DFT results

Q: What does GGA-PBEsol give for the (11-20) surface of nickeline (NiAs) (P63/mmc) (7.3 Å film)?
A: The workfunction is 4.97 eV.

Task: estimate the r²SCAN result for Hf substituting for Ti in D022 TiAl3 (I4/mmm) (1 in 9).
Answer: energy of substitution 0.15 eV

Task: estimate the GGA-PBE result for Ca2 Li1 Mg1 (Fm-3m).
Answer: unit cell dimension a 7.952 Å, calculated density 1.472 g/cc, mean nearest-neighbour distance 3.443 Å and shortest nearest-neighbor distance 3.443 Å

Q: What does SevenNet-0 (machine-learned potential) give for Ta3VO8 (C222) (remark: doubtful: it relaxed to a cell whose proportions differ from the given one's by over 8%)?
A: The Θ_D (elastic) is 272.6 K.

Q: What does GGA-PBE give for the Co1 Fe1(11-20) surface (R-3m) (6.2 Å film)?
A: The density of states N(E) averaged over approximately E_F ± 0.2 eV is 1.173 states/eV per atom, the spin polarization near the Fermi level is -65.65 % and the largest on-site spin moment is 2.826 μ_B.

Q: What does PBE+D3(BJ) give for a thin film exposing the (100) face of ordered Mg0.8Zn0.2O (about 13 Å thick ({211} on the underlying cubic axes), with Sn for the outermost Mg)?
A: The electron affinity is 4.22 eV.

Q: What does HSEsol give for CsKSe (F-43m)?
A: The calculated bandgap is 2.69 eV.

Task: estimate the GGA-PBE result for the Cu2 Ni1(110) surface (C2/m) (9.9 Å film) (remark: doubtful).
Answer: density of states N(E) averaged over approximately E_F ± 0.2 eV 0.679 states/eV per atom

Q: What does GGA-PBEsol give for the S1 Sn1(010) surface (Pnma) (8.1 Å film)?
A: The ionization energy is 5.13 eV.
As measured, S1 Sn1 (Pnma) has an ionisation energy of 4.71 eV (single crystal, 300 K, XPS).

Task: estimate the DFT-LDA result for the CuPt-ordered GaAs0.5Sb0.5(11-20) surface (R3m) (6.4 Å film).
Answer: ionization energy 4.94 eV

Q: What does SevenNet-0 (machine-learned potential) give for As3 N5 (Imm2)?
A: The Θ_D (elastic) is 468.0 K.

Q: What does GGA-PBE give for the N1 Ta2(10-10) surface (P-3m1) (13.4 Å film)?
A: The mean nearest-neighbour distance is 2.145 Å, the separation of the film's two opposite outermost atomic planes is 12.05 Å and the shortest nearest-neighbor distance is 2.069 Å.